Ni2SrGe2 (I4/mmm), (101) surface, film thickness 15.3 Å by r²SCAN+rVV10 => WF 4.42 eV
MoW2Nb (Fm-3m) by HSEsol+SOC => density of states within about 0.2 eV of the Fermi energy 0.327 states/eV per atom, Fermi velocity averaged over the Fermi surface 8.582 10⁵ m/s
Nb3Se4 (P63/m), lithium dopant on a niobium site (Li(Nb)), 1 out of 12 by DFT-PBEsol => ΔE_sub 0.26 eV
MgZnIn, (11-20) film, about 9 Å thick, with Al for the outermost In by hybrid DFT (HSE06) => WF 4.16 eV